DFT results

When N substituting for O (next to 2 Nb) in Ba2RuNbO6 in P4/mmm (16.7% N) is calculated with WC (remark: doubtful), the total spin magnetic moment of the cell is 1.289 μB and the largest local magnetic moment (spin contribution) is 0.783 μB.

We ran PET-OMat-S (machine-learned potential) on a (010) slab of AuGa in #62 (5.6 Å thick layer) and found that its specific surface energy is 0.7 J m-2.

When CsAgF3 perovskite is calculated with DFT-PBE, the electronic DOS in a window of about ±0.4 eV centered on the Fermi energy is 0.253 states/eV per atom.

When a (0001) slab of HfNi3 in #194 (10.7 Å thick layer) is calculated with DFT-PBE (remark: doubtful), the electronic DOS in a window of about ±0.2 eV centered on the Fermi energy is 0.454 states/eV per atom.

When a (100) slab of SrCoNiAs2 in #119 (4.0 Å thick layer) is calculated with DFT-PBE, the specific surface energy is 0.7 J m-2.

We ran rev-vdW-DF2 on the (010) surface of Al4P3As in Cm (3.9 Å film) and found that its E_vac − E_VBM is 6.1 eV.

We ran DFT (r2SCAN) on a (11-20) slab of Ga5PAs2Sb2 in #160 (6.2 Å thick layer) and found that its average distance from each atom to its closest neighbor is 2.474 angstrom, its vertical distance between the film's topmost and bottommost nuclei is 4.959 angstrom and its minimum nearest-neighbour distance is 2.319 angstrom.

We ran DFT-PBEsol on a (100) slab of HfTiN in #65 (13.9 Å thick layer) and found that its specific surface energy is 2.3 J m-2.

When a (110) slab of Pb7S6Se in #12 (8.3 Å thick layer) is calculated with DFT (r2SCAN), the specific surface energy is 0.4 J m-2.

We ran DFT-PBE on Au at the Pt position (site 1 of 2) in Ru5Pt3 in #5 (16.7% Au doping) and found that its electronic DOS in a window of about ±0.4 eV centered on the Fermi energy is 1.054 states/eV per atom.

When Ca at the Lu position in LuH3O3 in #173 (1/4 substitution) is calculated with DFT-PBEsol (remark: doubtful: the moment doesn't fit the electron count, so bands are partly filled on this k-mesh), the total spin magnetic moment of the cell is 0.579 μB and the largest local magnetic moment (spin contribution) is 0.042 μB.

When a (010) slab of SnPbSi4Ge6 in #8 (12.2 Å thick layer) is calculated with DFT (r2SCAN), the work function Φ is 4.9 eV.

We ran DFT-PBEsol on the (010) surface of PdSeS in P212121 (5.8 Å film) and found that its E_vac − E_VBM is 5.4 eV.

We ran DFT-PBEsol on a (11-20) slab of HfSiC2 in #156 (8.3 Å thick layer) (remark: doubtful: it includes the strain energy of another functional's geometry) and found that its specific surface energy is 1.6 J m-2.

When a (110) slab of rock-salt barium monosulfide in #225 (13.3 Å thick layer) is calculated with DFT (LDA), the specific surface energy is 0.8 J m-2.

We ran DFT-PBE on a (100) slab of Co2HfSi2 in #139 (5.5 Å thick layer) and found that its specific surface energy is 2.7 J m-2.